Computed values

| compound | symmetry | method | remark | E<sub>f</sub> [eV atom⁻¹] | measured |
|---|---|---|---|---|---|
| B<sub>4</sub>N<sub>2</sub>PAs | Cm, no. 8 | GGA-PBEsol | - | -0.12 | - |
| Ag<sub>3</sub>Ge | Pmmn, no. 59 | r²SCAN | - | 0.12 | - |
| ordered Hf<sub>0.5</sub>Zr<sub>0.5</sub>Rh<sub>2</sub> | F-43m, no. 216 | RPA@r2SCAN | - | -0.58 | - |
| ZrTi3Co2Ge2 | Pm | LDA | doubtful: it includes the strain energy of another functional's geometry | -0.59 | - |
| ordered SrTe<sub>0.25</sub>Se<sub>0.75</sub> | P4/mmm, no. 123 | HSE | - | -2.16 | - |
| CdCl2-type CoCl<sub>2</sub> | - | RPA@r2SCAN | - | -0.98 | formation enthalpy = -77.8 kcal/mol (298 K) |
| Sr<sub>2</sub>AuAl | Amm2, no. 38 | GGA-PBEsol | - | -0.45 | - |
| Hf3Ta2RuN6 | P3m1 | GGA-PBEsol | - | -1.21 | - |
| Al4CN2O | I-42m | RPA@r2SCAN | - | -1.53 | - |
| RbCaCl3 | P4/mbm | vdW-DF-cx | doubtful: it includes the strain energy of another functional's geometry | -2.70 | - |
| CaLaIrZn | Amm2, no. 38 | r2SCAN+SOC | doubtful: it includes the strain energy of another functional's geometry | -0.52 | - |
| Cd2Hg2STe3 | P3m1 | LAK | doubtful: it includes the strain energy of another functional's geometry | -0.30 | - |